GdTbAg$_2$S$_4$ (space group Cmm2) by r²SCAN -> nearest neighbours (Ag–S) 2.60 Å, nearest neighbours (Tb–S) 2.76 Å, nearest neighbours (Gd–S) 2.78 Å
MgAu$_3$In$_5$ (space group C2/c) by r²SCAN -> nearest neighbours (Mg–Au) 2.79 Å, nearest neighbours (Au–In) 2.80 Å
Cs$_2$Mn$_3$Cl$_8$ (space group C2/m) by r2SCAN+U+rVV10 -> nearest neighbours (Mn–Cl) 2.51 Å, nearest neighbours (Cs–Cl) 3.33 Å
LaCe$_2$UO$_8$ (space group Pmmm) by r2SCAN+U -> nearest neighbours (U–O) 2.19 Å, nearest neighbours (Ce–O) 2.30 Å, nearest neighbours (La–O) 2.46 Å